r2SCAN+rVV10 predicts that Ge1 Te4 Zn2 [I-4, No. 82] has a calculated minimum direct energy gap of 0.76 eV.
DFT-HSE06 gives tricalcium uranate [R-3, No. 148] a calculated minimum direct energy gap of 4.24 eV, a ρ of 4.96 g/cc and an energy relative to competing phases of -48 meV/atom.
DFT-HSE06 gives Hg1 Mg2 Te3 [Imm2, No. 44] a calculated minimum direct energy gap of 2.04 eV.
PBE0 gives Ba2Sc2O5 [Pbam] a calculated minimum direct energy gap of 5.06 eV, a calculated E_gap with SO coupling of 4.90 eV, a ρ of 5.27 g/cc and an energy relative to competing phases of 17 meV/atom.